Computed values

| formula | symmetry | system | functional | remark | result |
|---|---|---|---|---|---|
| V$_{4}$SiSe$_{8}$ | F$\bar{4}$3m | (001) slab, t$_{film}$ = 5.0 Å | PBEsol | - | DOS within ~0.2 eV of E$_{F}$ 0.588 states/eV per atom; DOS spin polarization near E$_{F}$ -71.76 %; largest local magnetic moment (spin contribution) 0.483 μ_B |
| VMnFeGa | F$\bar{4}$3m | (110) slab, t$_{film}$ = 8.0 Å | r²SCAN+rVV10 | doubtful | magnetic moment 1.0 μB per atom |
| Al$_{5}$NP$_{4}$ | I$\bar{4}$ | neutral aluminum monovacancy (next to 4 P), supercell size: 30 atoms | rMS-RPBEl | - | net spin magnetic moment per cell 3.001 μ_B; largest local magnetic moment (spin contribution) 0.275 μ_B |
| Sc$_{2}$MoSi$_{2}$ | P4/mbm | - | MS1 | - | theoretical VBM–CBM gap 0.0 eV |